Simulation summary

At the HSE06 level, anti-La2O3-type magnesium nitride ((11$\bar{2}$0) in-plane biaxial strain of +3%) shows a conduction-band effective mass of 0.19 m₀.

At the mBEEF level, dinickel boride [I4/mcm] (+1% [001] uniaxial strain, lateral dimensions fixed) shows a calculated bandgap energy of 0.0 eV. Experimentally, unstrained Ni2B (I4/mcm) has a band gap of 0 eV (metallic, no gap).

At the EV93 level, Nb$_{3}$WMo$_{3}$ [Fmm2] shows an average DOS within approximately ±0.2 eV of the Fermi level of 0.626 states/eV per atom.

At the vdW-DF2 level, CoRuP$_{2}$ [P2$_{1}$/m] (uniaxial strain ∥ [010]: -0.5%) shows an average DOS within approximately ±0.2 eV of the Fermi level of 0.379 states/eV per atom.